Simulation summary

When H at the Σ13 (431)[-111] symmetric tilt grain boundary in bcc Mo (interstitial, 3.95 solute atoms per nm²) is calculated with r2SCAN meta-GGA, the shortest hydrogen-molybdenum distance is 2.02 Å, the Bader-analysis charge state of the hydrogen solute (negative = electrons gained) is -0.45 e and the segregation-induced normal expansion of the grain boundary, relative to the undecorated boundary is 0.04 Å.